Simulation summary

With r2SCAN+rVV10, we obtain for wurtzite AlN with B on 8.33% of the cation sites ((0001) film at 0% biaxial strain, one quasi-random Al44B4N48 cell) an effective coordination of Al atoms of 4.0, an average length of bonds to Al of 1.883 Å, an effective coordination of B atoms of 4.0, an average length of bonds to B of 1.660 Å, an effective coordination of N atoms of 3.8 and an average length of bonds to N of 1.851 Å.

With r2SCAN+rVV10, we obtain for the band of the antisymmetric N-H stretch of hydrogen-bonded NH3 bonded to Al (3 modes per cell) on AlN(0001) surface with 75% of the surface Al sites terminated by NH<sub>2</sub> and 25% by NH<sub>3</sub> (1.0 nm² cell) (remark: not checked against measurements; the slab has an unscreened polarization field) an integrated IR absorption intensity per cell, polarised along the surface normal of 0.1 km/mol.

With r2SCAN+rVV10, we obtain for free-standing h-BN monolayer with one B vacancy and one Ag adatom, at 2% biaxial tensile strain (at the transition state for passing through) a ΔE<sub>def</sub>(sheet) of 1.11 eV.

Calculations on an Ir substitutional (IrSi) in Si (charge 0, spin 1/2, about C3v symmetry, nucleus: Si with 1 Ir at 2.34 Å and 3 Si at 2.35 Å, 2.34 Å from the atom with the most spin) with PBEsol on HSE06 geometries yield a net spin within the atom's Voronoi cell of 0.139 electrons.

With HSE06 on r2SCAN geometries, we obtain for an H atom (neighbours Ga at 1.71 Å (which has 4 O), Ga at 1.84 Å (3 O); nearest O at 2.47 and 2.60 Å) at an O vacancy holding one H (charge 0; as H on metal; the missing O was bonded to 3 Ga; nearest metals Ga at 1.7 Å, Ga at 1.9 Å, Ga at 2.1 Å, Ga at 3.4 Å and Ga at 3.5 Å) in a-Ga-Zn-O (cation ratio Ga:Zn = 5:1) (remark: a learned potential made the glass; it may ionize in a larger cell; this form is never the stable one in HSE06) a site-projected s spin magnetisation (PAW sphere) of 0.038 electrons.

Calculations on CH<sub>3</sub>CH(CH<sub>2</sub>)OH(ads) → CH<sub>3</sub>C(CH<sub>2</sub>)OH(ads) + H(ads) on the Ru(0001) surface with RPBE//rev-vdW-DF2 yield an activation energy from the adsorbed reactant of 0.59 eV.

With RPBE//r2SCAN+rVV10, we obtain for the reaction BH* → B* + H* (decomposition of an adsorbed fragment; the group's H moves to a surface Ge atom that is bonded to its site) bridging neighbouring atoms of two dimers in one row (Ge and Ge) on otherwise unpassivated Ge(001)-(2×1) (2.56 nm² cell) (remark: not checked against measurements; the surface rearranged as it relaxed) an energy of reaction to the product, lowest-energy site found of 0.80 eV.

Calculations on gaseous CH3Si(CH2)CH3 with ωB97M-V//ωB97X-D3(BJ) (remark: not checked against measurements) yield an adiabatic IE of 7.63 eV.

Calculations on an H atom (neighbours Zn at 1.68 Å (which has 4 O), In at 2.39 Å (5 O); nearest O at 2.44 and 2.60 Å) with the most spin in its sphere at interstitial H (charge 0; as H on metal; nearest metals Zn at 1.7 Å, In at 2.4 Å, Zn at 2.8 Å, In at 2.9 Å and Zn at 3.1 Å) in a-In-Zn-O (cation ratio In:Zn = 1:2) with HSE06 on r2SCAN geometries (remark: a learned potential made the glass; the structure isn't a minimum in HSE06; this form is never the stable one in HSE06) yield a ¹H isotropic hyperfine coupling constant of 847 MHz, a weakest principal hyperfine coupling to the hydrogen-1 nucleus of 845 MHz, a ¹H HFCC (intermediate-magnitude principal component) of 847 MHz and a ¹H hyperfine interaction along the principal axis of strongest coupling of 850 MHz.

With transition-state theory on r2SCAN-D4//ωB97M-V, we obtain for the gas-phase reaction GaBr3 + NH3 → GaBr2(NH2) + HBr (remark: not checked against measurements; the saddle lies below the separated products; the barrier from the reactants' complex may be much higher) a log10 of the rate per molecule in s⁻¹ at a co-reactant partial pressure of 100 Pa and 200 °C of -2.1, a log10 of the rate per molecule in s⁻¹ at a co-reactant partial pressure of 100 Pa and 300 °C of -1.2 and a log10 of the rate per molecule in s⁻¹ at a co-reactant partial pressure of 100 Pa and 400 °C of -0.6.

With r2SCAN+rVV10//rev-vdW-DF2, we obtain for a (1 0 0)-oriented cubic Al<sub>2</sub>Pt surface [Fm-3m, no. 225] (outer planes as cut: Al2/Pt/Al2/Pt at depths of 0.0/1.5/3.0/4.4 Å) (remark: not checked against measurements) a surface energy γ (at mid-range chemical potentials) of 1.76 J m-2.

Calculations on H_i near the a-Al<sub>2</sub>O<sub>3</sub>/a-InGaZn<sub>4</sub>O<sub>7</sub> interface (2.2 Å into the amorphous InGaZn4O7 from interface 1, bonded to 1 O at charge +1, bonded to 2 Ga at charge -1) with r2SCAN (remark: one site in one model; shallow levels aren't counted) yield a charge state stable throughout the band gap of amorphous InGaZn<sub>4</sub>O<sub>7</sub> of 1 e.

Calculations on the gas-phase reaction AsMe2(SMe) → AsMe2 + SMe with a collision-limit estimate on CCSD(T)//PBE0-D3(BJ) (remark: not checked against measurements) yield a log10 of the upper-bound first-order rate constant (s⁻¹) in the high-pressure limit at 200 °C of -9.8, a log10 of the upper-bound first-order rate constant (s⁻¹) in the high-pressure limit at 300 °C of -5.0 and a log10 of the upper-bound first-order rate constant (s⁻¹) in the high-pressure limit at 400 °C of -1.6.

Calculations on CH<sub>3</sub>OH_ad → CH<sub>3</sub>O_ad + H_ad on IrSi (011) (Si-terminated, axes b < a < c) with harmonic transition-state theory on optB88-vdW//rev-vdW-DF2 (remark: the same calculation in rev-vdW-DF2 missed its lab check on barriers) yield a log10 of the forward rate coefficient in s⁻¹ at 200 °C of 11.6, a log10 of the forward rate coefficient in s⁻¹ at 300 °C of 11.8, a log10 of the forward rate coefficient in s⁻¹ at 400 °C of 11.9, a log₁₀(k_−1/s⁻¹), reverse step, per site with θ = 1 for each reacting adsorbate, T = 300 °C of 3.7 and a log10 of the reactive sticking coefficient at 300 °C of 0.0.

With r2SCAN+rVV10//rev-vdW-DF2, we obtain for orthorhombic Nb<sub>2</sub>P<sub>5</sub> [Pnma, no. 62] (remark: not checked against measurements) a heat of formation (from solid Nb and black phosphorus) of -0.67 eV per atom.

Calculations on randomly distributed N interstitials in cubic Cu [Fm-3m, no. 225] (2.9 per 100 lattice sites) with LDA on PBEsol geometries yield a g(E<sub>F</sub>), electronic density of states per atom at the Fermi level of 0.30 states/(eV atom).

With HSE06, we obtain for a pair made of an In-site vacancy and an O-site vacancy (VIn–VO) in monoclinic ZnGaInO<sub>4</sub> [P2/m, no. 10] (Ga and Zn ordered in rows, charge 0, spin 1/2, on the In site with 6 O at a mean 2.19 Å and the O site with 3 In and 1 Zn at a mean 2.12 Å, about Cs symmetry, nucleus: In with 6 O at 2.12 to 2.28 Å, 3.99 Å from the atom with the most spin, mean of 2 alike) a quadrupolar coupling constant C<sub>Q</sub> of ¹¹⁵In of -137 MHz, an asymmetry parameter η of 0.62 and a net spin within the atom's Voronoi cell of 0.000 electrons.

Calculations on an In atom (bonded to 5 O at 2.04 to 2.20 Å) in a-In-Ga-O (cation ratio In:Ga = 3:1) (defect-free, quenched sample 4) with r2SCAN (remark: such values missed their lab check, which had only other elements; a learned potential made the glass) yield a nuclear quadrupole interaction constant C_Q(¹¹⁵In) of -147 MHz and an electric field gradient asymmetry parameter of 0.80.

With DD-r2SCAN, we obtain for a Hg atom occupying a Si lattice site (HgSi) in beta-Si<sub>3</sub>N<sub>4</sub> (net spin 2 μB at charge 0 and 1 μB at charge -1) (remark: such values missed their lab check) an emission FWHM at 0 K for electron capture in charge state 0 of 0.46 eV and an emission linewidth at 0 K for hole capture by the -1 charge state of 0.42 eV.

Calculations on the gas-phase dissociation Bi(OH) → Bi + OH with CCSD(T)//ωB97X-D3(BJ) (remark: not checked against measurements) yield a D_0 of 2.67 eV.

With PBEsol (partly with r2SCAN force constants) + T-matrix and Boltzmann transport, we obtain for V on Si's site in 3C-SiC [F-43m] (charge +1, no free-carrier scattering) (remark: the same calculation in r2SCAN missed its lab check on dopants that give free carriers; the defect's scattering is probably a little low; may not be converged in the phonon mesh; from a small supercell, whose images affect the defect strongly) a 300 K lattice thermal conductivity at a defect density of 1E17 cm-3 of 482 W m⁻¹ K⁻¹, a phonon heat conductivity for 1 × 10¹⁸ defects per cubic centimetre at room temperature of 475 W m⁻¹ K⁻¹, a lattice thermal conductivity κ<sub>l</sub> (300 K, 1e19 defects/cm³) of 424 W m⁻¹ K⁻¹, a lattice thermal conductivity κ<sub>L</sub> (300 K, 1e20 defects/cm³) of 264 W m⁻¹ K⁻¹ and a lattice thermal conductivity at room temperature for a defect concentration of 1 × 10²¹ cm⁻³ of 117 W m⁻¹ K⁻¹.

With ωB97M(2)//PBE0-D3(BJ), we obtain for the gas-phase reaction GaMe(NMe2)2 → Ga(NMe2)2 + Me (remark: not checked against measurements) a bond dissociation energy at 298 K (as an enthalpy) of 327.2 kJ mol⁻¹.

Calculations on the reaction Al(hfac)* + F* + Hhfac(g) → Al(hfac)2* + HF(g) at a top Al atom (originally bonded to 3 O and 3 F) on fluorinated α-phase Al<sub>2</sub>O<sub>3</sub>(0001) with 15.3 F per square nanometre (1.37 nm² cell) with ωB97M-V//r2SCAN+rVV10 (remark: not checked against measurements; a state may be metastable) yield a reaction energy of the ligand uptake step of 0.29 eV.

Calculations on tetragonal Pd<sub>5</sub>MgP [P4/mmm, no. 123] ((111) top surface, current in that plane and perpendicular to [1-10], single crystal with fully diffuse surfaces) with r2SCAN + a Boltzmann size-effect model (remark: not checked against measurements; its bulk resistivity comes from a calculation that missed its lab check) yield a 295 K resistivity of a square nanowire, 5 nm × 5 nm cross-section of 35.0 uOhm cm, a 295 K resistivity of a square nanowire, 10 nm × 10 nm cross-section of 22.1 uOhm cm and a 295 K resistivity of a square nanowire, 20 nm × 20 nm cross-section of 15.6 uOhm cm.